Simulation summary

crystal  space group  method  modulus of rigidity (G) [GPa]  Young's modulus E [GPa]
MnPt  P4/mmm  r²SCAN  95  242
Mg₃W₇N₁₂  P3̄1m, trigonal  PBEsol  207  497
YIrW3O12  R-3  r²SCAN  20  52
ScNb₃B₈  P6/mmm, hexagonal  r²SCAN  232  543